DFT results

With DD-r2SCANH, we obtain for monoclinic Ge₂HfO₈Si (space group Pm) a computed max. energy gap near EF of 4.780 eV and a computed HOMO-LUMO energy gap ΔEHL of 4.780 eV.
Calculations on tetragonal Ni₂Si₃V (space group P4̄m2) with PET-OMat-S (machine-learned potential) yield an arithmetic mean of the Voigt and Reuss shear moduli of 66.10 GPa, an aggregate Young's modulus Y (VRH) of 174.2 GPa, an elastic stiffness coefficient c11 of 250.0 GPa, an elastic stiffness coefficient c12 of 97.65 GPa, an elastic stiffness coefficient c13 of 125.5 GPa and an elastic stiffness coefficient c33 of 239.3 GPa.